Calculated properties

Within r2SCAN+rVV10, the band of the antisymmetric C-H stretch of CH3 bonded to Si (6 modes per cell) at the reacting site after the step Hf-O-H* + SiMe3(NMe2) → Hf-O-SiMe3* + HNMe2 (earlier: HfCl4 binds at O-H and loses Cl as HCl, then H2O replaces the grafted group's Cl with OH, releasing HCl (three times)) on (101)-oriented alpha-cristobalite SiO₂ with 4.9 Q3 Si-OH surface sites per nm² (1.6 nm² surface cell) (remark: the product may have lower forms) is found to have a d_avg of the bonds involved in the stretching mode of 1.095 Å and a Cartesian harmonic force constant k coupling the two atoms along their bond of 30.0 eV/Å².